DFT results

With r2SCAN+U shifted to the HSE06 gap, we obtain for FeLi4Si2O7 (space group Cc) a photon energy at which the direct absorption coefficient reaches 1 μm⁻¹ of 4.22 eV, a calculated absorption edge offset above E_g of 0.34 eV, a photon energy at which the direct absorption coefficient reaches 10 μm⁻¹ of 6.69 eV, a direct-transition absorption coefficient α(589 nm) of 0.00 per μm and an ideal solar cell efficiency for a 0.5 μm thick absorber with direct absorption only of 0.0 %.
Calculations on Rb4ClF3 (space group Cmmm) with r2SCAN+rVV10 shifted to the HSE06 gap yield a photon energy at which the direct absorption coefficient reaches 1 μm⁻¹ of 6.87 eV, a calculated absorption edge offset above E_g of 0.19 eV, a photon energy at which the direct absorption coefficient reaches 10 μm⁻¹ of 7.96 eV, a direct-transition absorption coefficient α(589 nm) of 0.00 per μm and an ideal solar cell efficiency for a 0.5 μm thick absorber with direct absorption only of 0.0 %.
With r2SCAN shifted to the HSE06 gap, we obtain for CaAsO3 (space group P1) a photon energy at which the direct absorption coefficient reaches 1 μm⁻¹ of 4.30 eV, a calculated absorption edge offset above E_g of 0.04 eV, a photon energy at which the direct absorption coefficient reaches 10 μm⁻¹ of 4.39 eV, a direct-transition absorption coefficient α(589 nm) of 0.00 per μm and an ideal solar cell efficiency for a 0.5 μm thick absorber with direct absorption only of 0.0 %.
With r2SCAN shifted to the HSE06 gap, we obtain for KInCr2O8 (space group R-3) a photon energy at which the direct absorption coefficient reaches 1 μm⁻¹ of 4.11 eV, a calculated absorption edge offset above E_g of 0.05 eV, a photon energy at which the direct absorption coefficient reaches 10 μm⁻¹ of 4.26 eV, a direct-transition absorption coefficient α(589 nm) of 0.00 per μm and an ideal solar cell efficiency for a 0.5 μm thick absorber with direct absorption only of 0.0 %.
Calculations on InSbO3 (space group R3m) with r2SCAN shifted to the HSE06 gap yield a photon energy at which the direct absorption coefficient reaches 1 μm⁻¹ of 4.96 eV, a calculated absorption edge offset above E_g of 0.77 eV, a photon energy at which the direct absorption coefficient reaches 10 μm⁻¹ of 5.05 eV, a direct-transition absorption coefficient α(589 nm) of 0.00 per μm and an ideal solar cell efficiency for a 0.5 μm thick absorber with direct absorption only of 0.0 %.
With r2SCAN shifted to the HSE06 gap, we obtain for PdNaIO6 (space group P312) a photon energy at which the direct absorption coefficient reaches 1 μm⁻¹ of 3.49 eV, a calculated absorption edge offset above E_g of 0.15 eV, a photon energy at which the direct absorption coefficient reaches 10 μm⁻¹ of 3.64 eV, a direct-transition absorption coefficient α(589 nm) of 0.00 per μm and an ideal solar cell efficiency for a 0.5 μm thick absorber with direct absorption only of 1.3 %.
With r2SCAN+U+rVV10 shifted to the HSE06 gap, we obtain for Ni3O5H4 (space group P-3m1) a photon energy at which the direct absorption coefficient reaches 1 μm⁻¹ of 5.21 eV, a calculated absorption edge offset above E_g of 0.54 eV, a photon energy at which the direct absorption coefficient reaches 10 μm⁻¹ of 5.59 eV, a direct-transition absorption coefficient α(589 nm) of 0.00 per μm and an ideal solar cell efficiency for a 0.5 μm thick absorber with direct absorption only of 0.0 %.
Calculations on CaYbI4 (space group C2/m) with r2SCAN+rVV10 shifted to the HSE06 gap yield a photon energy at which the direct absorption coefficient reaches 1 μm⁻¹ of 3.14 eV, a calculated absorption edge offset above E_g of 0.04 eV, a photon energy at which the direct absorption coefficient reaches 10 μm⁻¹ of 3.33 eV, a direct-transition absorption coefficient α(589 nm) of 0.00 per μm and an ideal solar cell efficiency for a 0.5 μm thick absorber with direct absorption only of 3.2 %.
Calculations on C10H10Br4Cl2N2O2U (space group P-1) with r2SCAN shifted to the HSE06 gap + spin-orbit coupling yield a photon energy at which the direct absorption coefficient reaches 1 μm⁻¹ of 3.54 eV, a calculated absorption edge offset above E_g of 0.04 eV, a photon energy at which the direct absorption coefficient reaches 10 μm⁻¹ of 4.47 eV, a direct-transition absorption coefficient α(589 nm) of 0.00 per μm and an ideal solar cell efficiency for a 0.5 μm thick absorber with direct absorption only of 1.0 %.
With r2SCAN shifted to the HSE06 gap, we obtain for barium bismuthate (space group R3) a photon energy at which the direct absorption coefficient reaches 1 μm⁻¹ of 2.85 eV, a calculated absorption edge offset above E_g of 0.09 eV, a photon energy at which the direct absorption coefficient reaches 10 μm⁻¹ of 2.85 eV, a direct-transition absorption coefficient α(589 nm) of 0.00 per μm and an ideal solar cell efficiency for a 0.5 μm thick absorber with direct absorption only of 4.9 %.
With r2SCAN+U+rVV10 shifted to the HSE06 gap, we obtain for molybdenum trichloride (space group P-31c) a photon energy at which the direct absorption coefficient reaches 1 μm⁻¹ of 3.69 eV, a calculated absorption edge offset above E_g of 0.07 eV, a photon energy at which the direct absorption coefficient reaches 10 μm⁻¹ of 3.82 eV, a direct-transition absorption coefficient α(589 nm) of 0.00 per μm and an ideal solar cell efficiency for a 0.5 μm thick absorber with direct absorption only of 0.6 %.
Calculations on Rb2AsO3F (space group Pnma) with r2SCAN shifted to the HSE06 gap yield a photon energy at which the direct absorption coefficient reaches 1 μm⁻¹ of 6.11 eV, a calculated absorption edge offset above E_g of 0.55 eV, a photon energy at which the direct absorption coefficient reaches 10 μm⁻¹ of 7.04 eV, a direct-transition absorption coefficient α(589 nm) of 0.00 per μm and an ideal solar cell efficiency for a 0.5 μm thick absorber with direct absorption only of 0.0 %.